- SiC (silicon carbide) in #187: SCAN (remark: doubtful: it includes the strain energy of another functional's geometry) enthalpy of formation -0.1 eV/atom [observed: SiC (β, cubic, F-43m): formation enthalpy = -65.3 kJ/mol (298 K)]
- WNbS2Te2 in P3m1, -1% uniaxial strain along [11-20]: rVV10 mean transverse normal strain 0.203 %